Computed values

formula  symmetry  theory  result
YNiNpO$_6$  P$\bar{3}$1c  r²SCAN+U  4d-projected electron count per Y site in the occupied bands 1.0; yttrium 4d band centre (filled states only, valence band top at zero) -2.99 eV; 3d-projected electron count per Ni site in the occupied bands 8.2; nickel 3d band centre (filled states only, valence band top at zero) -2.60 eV; 6d-projected electron count per Np site in the occupied bands 1.7; neptunium 6d band centre (filled states only, valence band top at zero) -3.99 eV
Cs$_2$KNa$_2$ReO$_6$  C2/m  DFT-r2SCAN  5p-projected electron count per Cs site in the occupied bands 5.9; cesium 5p band centre (filled states only, valence band top at zero) -7.42 eV; 3p-projected electron count per K site in the occupied bands 6.0; potassium 3p band centre (filled states only, valence band top at zero) -12.57 eV; 5d-projected electron count per Re site in the occupied bands 3.8; rhenium 5d band centre (filled states only, valence band top at zero) -4.31 eV
Rb$_3$Mo$_2$Br$_9$  P6$_3$/mmc  r²SCAN+U+rVV10  4p-projected electron count per Rb site in the occupied bands 6.0; rubidium 4p band centre (filled states only, valence band top at zero) -9.67 eV; 4d-projected electron count per Mo site in the occupied bands 4.7; molybdenum 4d band centre (filled states only, valence band top at zero) -2.59 eV; 4p-projected electron count per Br site in the occupied bands 5.5; bromine 4p band centre (filled states only, valence band top at zero) -1.87 eV
InGaMoO6  P42nm  DFT-r2SCAN  5s-projected electron count per In site in the occupied bands 0.5; indium 5s band centre (filled states only, valence band top at zero) -5.38 eV; 5p-projected electron count per In site in the occupied bands 0.6; indium 5p band centre (filled states only, valence band top at zero) -3.75 eV; 4s-projected electron count per Ga site in the occupied bands 0.5; gallium 4s band centre (filled states only, valence band top at zero) -6.22 eV
La$_3$GaGe  Pmmn  DFT-r2SCAN  5d-projected electron count per La site in the occupied bands 2.1; barycentre of the filled part of the La 5d band referenced to the Fermi energy -1.37 eV; 4f-projected electron count per La site in the occupied bands 0.1; barycentre of the filled part of the La 4f band referenced to the Fermi energy -1.00 eV; 4s-projected electron count per Ga site in the occupied bands 1.2; barycentre of the filled part of the Ga 4s band referenced to the Fermi energy -5.68 eV
LaYRu$_4$  R3m  DFT-r2SCAN  5d-projected electron count per La site in the occupied bands 2.3; barycentre of the filled part of the La 5d band referenced to the Fermi energy -2.28 eV; 4f-projected electron count per La site in the occupied bands 0.2; barycentre of the filled part of the La 4f band referenced to the Fermi energy -1.51 eV; 4d-projected electron count per Y site in the occupied bands 2.0; barycentre of the filled part of the Y 4d band referenced to the Fermi energy -2.19 eV
Zr$_4$C$_2$O  C2/m  DFT-r2SCAN  4d-projected electron count per Zr site in the occupied bands 2.8; barycentre of the filled part of the Zr 4d band referenced to the Fermi energy -2.87 eV; 2p-projected electron count per C site in the occupied bands 3.2; barycentre of the filled part of the C 2p band referenced to the Fermi energy -3.40 eV; 2p-projected electron count per O site in the occupied bands 4.9; barycentre of the filled part of the O 2p band referenced to the Fermi energy -6.53 eV
Cs$_3$Nb$_2$I$_9$  P6$_3$/mmc  r²SCAN+rVV10  5p-projected electron count per Cs site in the occupied bands 6.0; cesium 5p band centre (filled states only, valence band top at zero) -8.51 eV; 4d-projected electron count per Nb site in the occupied bands 4.0; niobium 4d band centre (filled states only, valence band top at zero) -2.51 eV; 5p-projected electron count per I site in the occupied bands 5.4; iodine 5p band centre (filled states only, valence band top at zero) -2.62 eV